{"formula": "H atom loss from gaseous Si2H5 to form SiH3SiH", "xc": "PBE0-D3(BJ)//ωB97X-D3(BJ)", "remark": "not checked against measurements", "D_0 [eV]": 3.10}
{"formula": "gas-phase dissociation Mg(NMe2)2 → Mg(NMe2) + NMe2", "xc": "ωB97M-V//ωB97X-D3(BJ)", "remark": "not checked against measurements", "D_0 [eV]": 2.91}
{"formula": "H atom loss from gaseous BHF to form BF", "xc": "CCSD(T)//ωB97X-D3(BJ)", "remark": "not checked against measurements", "D_0 [eV]": 1.95}
{"formula": "Cl atom loss from gaseous WSCl4 to form WSCl3", "xc": "CCSD(T)//ωB97X-D3(BJ)", "remark": "not checked against measurements; some of this molecule's thresholds have a large triples correction", "D_0 [eV]": 2.89}